Computed values

Within r²SCAN on r²SCAN+rVV10 geometries, a proton bound to O at the 180° domain wall on (100) in tetragonal PbTiO3 (a and b constrained to SrTiO₃ substrate values, total defect charge q = +1, defect at x, y, z = (0.5, 0.5, 0) in the non-polar parent phase cell, one per 65 Å² of wall area, no bowing or kinks during wall motion) (remark: not checked against measurements; the path didn't fully converge; the true top may be higher; uncorrected for its images' field, which can attract the wall) is found to have an energy barrier for the domain wall to step through the defect in the easier direction of 0.169 eV, an Eb (wall step through the defect, harder direction) of 0.170 eV, an overall barrier to wall passage through the defect, lower-barrier direction of 0.504 eV and an Ea for domain-wall motion past the defect (overall, hard direction) of 0.505 eV.
Ti-doped 180° (010) domain wall (Ti on the Hf site) in the polar orthorhombic Pca2_1 phase of HfO₂ (defect at (0, 0, 0) of the nonpolar prototype cell, charge state 0, one per 53 Å² of a Pbca-type wall that reverses the tetragonal pattern, keeps polar-layer registry and moves with O crossing the cation plane) was studied in r²SCAN+rVV10 (remark: not checked against measurements), where its energy barrier for the domain wall to step through the defect in the easier direction equals 0.721 eV, its Eb (wall step through the defect, harder direction) equals 0.736 eV, its overall barrier to wall passage through the defect, lower-barrier direction equals 0.874 eV, its Ea for domain-wall motion past the defect (overall, hard direction) equals 0.875 eV and its barrier to domain-wall motion in the defect-free reference, same wall area equals 0.826 eV.
Within HSE06 on r²SCAN+rVV10 geometries, Hf replacing Al at the 180° (101̄0) DW in wurtzite-phase AlN (zigzag polarity inversion boundary (IDB*), -2% biaxial strain normal to [0001], defect charge +1 e, one defect for every 92 Å² of boundary, boundary forced to advance as a plane) (remark: not checked against measurements; uncorrected for its images' field, which can attract the wall) is found to have an energy barrier for the domain wall to step through the defect in the easier direction of 3.446 eV, an Eb (wall step through the defect, harder direction) of 3.573 eV, an overall barrier to wall passage through the defect, lower-barrier direction of 3.831 eV and an Ea for domain-wall motion past the defect (overall, hard direction) of 3.838 eV.
Y replacing Al at the 180° (213̄0) DW in wurtzite-phase AlN (IDB* domain wall, kink-to-kink distance 2½ cells, step carried by the kinks already present, charge state q = 0, planar defect density of 1 per 123 Å² of wall) was studied in PBEsol on r²SCAN+rVV10 geometries (remark: not checked against measurements), where its energy barrier for the domain wall to step through the defect in the easier direction equals 1.090 eV, its Eb (wall step through the defect, harder direction) equals 1.115 eV, its overall barrier to wall passage through the defect, lower-barrier direction equals 1.498 eV, its Ea for domain-wall motion past the defect (overall, hard direction) equals 1.575 eV and its barrier to domain-wall motion in the defect-free reference, same wall area equals 1.397 eV.
V_Al at a (112̄0) 180° domain wall in wurtzite AlN (armchair domain wall, defect charge -3, wall area per defect 107 Å², moving as a flat plane) was studied in LDA on r²SCAN+rVV10 geometries (remark: not checked against measurements; uncorrected for its images' field, which can attract the wall), where its energy barrier for the domain wall to step through the defect in the easier direction equals 1.202 eV, its Eb (wall step through the defect, harder direction) equals 1.202 eV, its overall barrier to wall passage through the defect, lower-barrier direction equals 2.415 eV and its Ea for domain-wall motion past the defect (overall, hard direction) equals 2.415 eV.
Yb replacing Al at the 180° (112̄0) DW in wurtzite-phase AlN (armchair domain wall, defect charge 0, wall area per defect 107 Å², moving as a flat plane) was studied in LDA on r²SCAN+rVV10 geometries (remark: not checked against measurements), where its energy barrier for the domain wall to step through the defect in the easier direction equals 1.754 eV, its Eb (wall step through the defect, harder direction) equals 1.754 eV, its overall barrier to wall passage through the defect, lower-barrier direction equals 2.023 eV, its Ea for domain-wall motion past the defect (overall, hard direction) equals 2.023 eV and its barrier to domain-wall motion in the defect-free reference, same wall area equals 1.946 eV.
Within PBEsol on r²SCAN+rVV10 geometries, an Al_Hf + V_O complex at the (010)-plane 180° domain wall in Pca2₁ orthorhombic Hf₀.₅Zr₀.₅O₂ (Pbca-like wall with tetragonal mode reversed and polar layers in registry, layered cation order along c, q = +1, defect pair at (0, 0, 0) and (0.25, -0.25, 0.25) in the nonpolar parent cell, 3-fold coordinated O site, one pair per 53 Å² of wall, wall motion with O passing through the cation plane) (remark: not checked against measurements; a lower path may be missing; uncorrected for its images' field, which can attract the wall) is found to have an energy barrier for the domain wall to step through the defect in the easier direction of 0.786 eV, an Eb (wall step through the defect, harder direction) of 0.928 eV, an overall barrier to wall passage through the defect, lower-barrier direction of 0.972 eV and an Ea for domain-wall motion past the defect (overall, hard direction) of 0.972 eV.
O replacing N at the 180° (213̄0) DW in wurtzite-phase AlN (IDB* domain wall, kink-to-kink distance 2½ cells, step carried by the kinks already present, charge state q = +1, planar defect density of 1 per 82 Å² of wall) was studied in r²SCAN on r²SCAN+rVV10 geometries (remark: not checked against measurements; uncorrected for its images' field, which can attract the wall), where its energy barrier for the domain wall to step through the defect in the easier direction equals 0.869 eV, its Eb (wall step through the defect, harder direction) equals 0.871 eV, its overall barrier to wall passage through the defect, lower-barrier direction equals 1.168 eV and its Ea for domain-wall motion past the defect (overall, hard direction) equals 1.237 eV.
Cr replacing Ga at the 180° (101̄0) DW in wurtzite-phase GaN (IDB* (zigzag) domain wall, total defect charge q = 0, one per 99 Å² of wall area, no bowing or kinks during wall motion) was studied in LDA on r²SCAN+rVV10 geometries (remark: not checked against measurements; one structure has almost no gap), where its energy barrier for the domain wall to step through the defect in the easier direction equals 3.037 eV, its Eb (wall step through the defect, harder direction) equals 3.284 eV, its overall barrier to wall passage through the defect, lower-barrier direction equals 3.744 eV and its Ea for domain-wall motion past the defect (overall, hard direction) equals 3.751 eV.
tetragonal PbTiO₃ with an oxygen vacancy at a 180° domain wall on the (100) plane (a and b constrained to SrTiO₃ substrate values, total defect charge q = +2, defect at x, y, z = (0.5, 0.5, 0) in the non-polar parent phase cell, one per 65 Å² of wall area, no bowing or kinks during wall motion) was studied in r²SCAN on r²SCAN+rVV10 geometries (remark: not checked against measurements; the defect partly reverses its neighbours; uncorrected for its images' field, which can attract the wall), where its energy barrier for the domain wall to step through the defect in the easier direction equals 0.202 eV, its Eb (wall step through the defect, harder direction) equals 0.202 eV, its overall barrier to wall passage through the defect, lower-barrier direction equals 0.583 eV and its Ea for domain-wall motion past the defect (overall, hard direction) equals 0.584 eV.
Bi on the Ba site at the 180° ferroelectric domain wall on the (100) plane in tetragonal BaTiO₃ (a and b constrained to SrTiO₃ substrate values, total defect charge q = +1, defect at x, y, z = (0, 0, 0) in the non-polar parent phase cell, one per 65 Å² of wall area, no bowing or kinks during wall motion) was studied in HSE06 on r²SCAN+rVV10 geometries (remark: not checked against measurements; the defect partly reverses its neighbours; uncorrected for its images' field, which can attract the wall; may not be converged with the cell's length), where its energy barrier for the domain wall to step through the defect in the easier direction equals 0.200 eV, its Eb (wall step through the defect, harder direction) equals 0.607 eV, its overall barrier to wall passage through the defect, lower-barrier direction equals 0.645 eV and its Ea for domain-wall motion past the defect (overall, hard direction) equals 0.646 eV.
Within HSE06 on r²SCAN+rVV10 geometries, W in place of Nb at the 180° domain wall on (11-20) in R3c LiNbO3 (the Y wall, charge +1, defect at (0.5, 0.5, 0.5) of the non-polar parent's rhombohedral cell, one defect per 82 Å² of wall) (remark: not checked against measurements; uncorrected for its images' field, which can attract the wall) is found to have an energy barrier for the domain wall to step through the defect in the easier direction of 0.224 eV, an Eb (wall step through the defect, harder direction) of 0.225 eV, an overall barrier to wall passage through the defect, lower-barrier direction of 0.307 eV and an Ea for domain-wall motion past the defect (overall, hard direction) of 0.308 eV.